Crystal; Space group; Method; Result
CuAg5; Cm; r2SCAN; resistivity times mean free path along worst axis 9.71 ×10⁻¹⁶ Ω m²
Th2Al2C3; Pnnm; r2SCAN; resistivity times mean free path along worst axis 902 ×10⁻¹⁶ Ω m²
Ca2AgSb2; C2/m; r2SCAN+rVV10; resistivity times mean free path along worst axis 367 ×10⁻¹⁶ Ω m²
Hf2As2TeS; Imm2; r2SCAN; resistivity times mean free path along worst axis 404 ×10⁻¹⁶ Ω m²
Ca3RuGa3; C2/m; r2SCAN; resistivity times mean free path along worst axis 88.8 ×10⁻¹⁶ Ω m²
La3Cu3In; Cmcm; r2SCAN; resistivity times mean free path along worst axis 26.3 ×10⁻¹⁶ Ω m²
TaNb6Rh2; C2/m; r2SCAN; resistivity times mean free path along worst axis 13.6 ×10⁻¹⁶ Ω m²
BaPdAgGe2; I-4m2; r2SCAN; resistivity times mean free path along worst axis 16.4 ×10⁻¹⁶ Ω m²
EuCd2Sb2; P-3m1; r2SCAN+rVV10; "resistivity times mean free path along worst axis 473 ×10⁻¹⁶ Ω m²; spin polarisation of current 43 %"
Sc12In3Sn; P4/mmm; r2SCAN; "resistivity times mean free path along worst axis 32.4 ×10⁻¹⁶ Ω m²; spin polarisation of current 28 %"
Ti5Zn2In; I4/mmm; r2SCAN; resistivity times mean free path along worst axis 64.1 ×10⁻¹⁶ Ω m²
Hf3PdPt2In2Al; Amm2; r2SCAN; resistivity times mean free path along worst axis 365 ×10⁻¹⁶ Ω m²
KTa2Te4; C2/m; r2SCAN+rVV10; resistivity times mean free path along worst axis 101 ×10⁻¹⁶ Ω m²
NiAuZn6; C2/m; r2SCAN; resistivity times mean free path along worst axis 13.3 ×10⁻¹⁶ Ω m²
Au8ZnSn2; C2/m; r2SCAN; resistivity times mean free path along worst axis 18.9 ×10⁻¹⁶ Ω m²
IrGe4; Ccce; r2SCAN; resistivity times mean free path along worst axis 45.0 ×10⁻¹⁶ Ω m²